Computed values

Ti4ON3 (space group Pm-3m), dilute Hf solute on Ti's site by r²SCAN (remark: with a chemical potential of -1.0 eV for the replaced atom) -> solution energy E_sol (elemental solute reference) -0.69 eV
A15 wolfram, dilute Pt solute by r²SCAN (remark: it replaces W) -> solution energy E_sol (elemental solute reference) -0.24 eV, solute misfit volume -2.0 Å³ per solute atom, E_bind of the solute with its most strongly bound neighboring vacancy 0.49 eV
Zr3AlC2 MAX phase, dilute Bi solute by r²SCAN (remark: it replaces Al; with a chemical potential of -0.73 eV for the replaced atom) -> solution energy E_sol (elemental solute reference) -1.70 eV
orthorhombic hafnium pentatelluride (space group Cmcm, No. 63), dilute W solute by r2SCAN+rVV10 (remark: it replaces Hf; with a chemical potential of -3.02 eV for the replaced atom) -> solution energy E_sol (elemental solute reference) 0.90 eV
tetragonal TaMoN (space group P4/nmm, No. 129), dilute Cu solute by r²SCAN (remark: it replaces Ta; with a chemical potential of -1.63 eV for the replaced atom) -> solution energy E_sol (elemental solute reference) 1.09 eV
α-MoSi2 (space group I4/mmm), dilute Ge solute by r²SCAN (remark: it replaces Si; with a chemical potential of -0.55 eV for the replaced atom) -> solution energy E_sol (elemental solute reference) 0.15 eV
cubic elemental rhodium (space group Fm-3m, No. 225), dilute Zr solute by r²SCAN (remark: it replaces Rh) -> solution energy E_sol (elemental solute reference) -2.35 eV, solution energy E_sol at solute saturation 0.61 eV, solute misfit volume 6.2 Å³ per solute atom, E_bind of the solute with its most strongly bound neighboring vacancy 0.06 eV
Cr5Ge3 (space group I4/mcm), dilute Nb solute by r²SCAN (remark: it replaces Cr; with a chemical potential of -0.02 eV for the replaced atom) -> solution energy E_sol (elemental solute reference) -0.78 eV
rock-salt vanadium(III) nitride (space group Fm-3m, No. 225), dilute Al solute by r²SCAN (remark: it replaces V; with a chemical potential of -1.42 eV for the replaced atom) -> solution energy E_sol (elemental solute reference) -1.58 eV
tetragonal dimolybdenum nitride, dilute Ga solute by r²SCAN (remark: it replaces Mo; with a chemical potential of 0.0 eV for the replaced atom) -> solution energy E_sol (elemental solute reference) 0.76 eV
cubic Ba4Si23 (space group Pm-3n, No. 223), dilute substitutional B impurity at the Si site (B_Si) by r²SCAN (remark: with a chemical potential of 0.0 eV for the replaced atom) -> solution energy E_sol (elemental solute reference) -0.08 eV
L12 FePt3, dilute Al solute by r²SCAN (remark: it replaces Fe; with a chemical potential of -0.96 eV for the replaced atom) -> solution energy E_sol (elemental solute reference) -2.63 eV
NaCl-type manganese mononitride, dilute substitutional La impurity at the Mn site (La_Mn) by r²SCAN (remark: with a chemical potential of -0.57 eV for the replaced atom) -> solution energy E_sol (elemental solute reference) 0.45 eV
L12 Cu3Al (space group Pm-3m), dilute Ru solute by r²SCAN (remark: it replaces Cu; with a chemical potential of -0.06 eV for the replaced atom) -> solution energy E_sol (elemental solute reference) 0.13 eV
D022 titanium trialuminide, dilute Mn solute by r²SCAN (remark: it replaces Ti; with a chemical potential of -1.72 eV for the replaced atom) -> solution energy E_sol (elemental solute reference) -0.68 eV
rock-salt erbium monophosphide, dilute substitutional F impurity at the P site (F_P) by r²SCAN (remark: with a chemical potential of -3.74 eV for the replaced atom) -> solution energy E_sol (elemental solute reference) -6.04 eV
A15 Nb3Al (space group Pm-3n), dilute Sn solute by r²SCAN (remark: it replaces Al; with a chemical potential of -1.05 eV for the replaced atom) -> solution energy E_sol (elemental solute reference) -1.07 eV
L10 NiPt, dilute Se solute by r²SCAN (remark: it replaces Pt; with a chemical potential of -0.22 eV for the replaced atom) -> solution energy E_sol (elemental solute reference) 0.88 eV
C40 TaSi2 (space group P6222), dilute Mo solute by r²SCAN (remark: it replaces Ta; with a chemical potential of -1.38 eV for the replaced atom) -> solution energy E_sol (elemental solute reference) -1.15 eV
kotulskite (palladium monotelluride) (space group P63/mmc, No. 194), dilute Sn solute by r²SCAN (remark: it replaces Te; with a chemical potential of -0.25 eV for the replaced atom) -> solution energy E_sol (elemental solute reference) -0.62 eV
tetragonal yttrium disilicide, dilute Au solute by r²SCAN (remark: it replaces Si; with a chemical potential of 0.0 eV for the replaced atom) -> solution energy E_sol (elemental solute reference) -1.85 eV
BaNi2Ge2 (space group Pnma), dilute Si solute by r²SCAN (remark: it replaces Ge; with a chemical potential of -0.98 eV for the replaced atom) -> solution energy E_sol (elemental solute reference) -1.13 eV
cubic Zr4Fe2N (space group Fd-3m, No. 227), dilute Ni solute by r²SCAN (remark: it replaces Fe; with a chemical potential of -0.3 eV for the replaced atom) -> solution energy E_sol (elemental solute reference) -1.18 eV
WC-type molybdenum mononitride (space group P-6m2, No. 187), dilute S solute by r²SCAN (remark: it replaces N; with a chemical potential of -1.09 eV for the replaced atom) -> solution energy E_sol (elemental solute reference) 0.51 eV